Calculated properties

Q: What does r²SCAN give for the (11-20) surface of In2Ga3AsSb4 (space group R3m) (4.4 Å film)?
A: The electron affinity is 3.76 eV.

Task: estimate the HSE06 result for a film, in (11-20) orientation, of Mg3Pd (about 12 Å thick, with Li for the outermost Mg).
Answer: work function 3.19 eV

Task: estimate the HSE06 result for the (11-20) face of AcScTeO6 (space group P312) (5.4 Å film).
Answer: surface energy 1.13 J/m²

Q: What does LDA give for ScInGaAlO6 (space group R3)?
A: The mean electron mass is 0.34 electron masses.

Task: estimate the PBEsol result for gadolinium incorporated on the uranium sublattice (Gd_U) in USi3 (space group Pm-3m) (1 in 8).
Answer: substitution energy 0.27 eV

Q: What does r²SCAN give for LiBa2RuO6 (space group Fm-3m)?
A: The lattice constant a is 8.061 Å, the density is 6.069 g/cm³, the mean distance to the nearest neighbour is 2.105 Å and the shortest distance between two atoms is 1.886 Å.

Q: What does PBEsol give for the (0001) face of Au2Ga2Sn (space group P63/mmc) (12.8 Å film)?
A: The surface energy is 0.86 J/m².

Q: What does HSE06 give for TiTaPt2Al4 (space group Pmm2)?
A: The density of states within about 0.4 eV of the Fermi level is 0.503 states/eV per atom.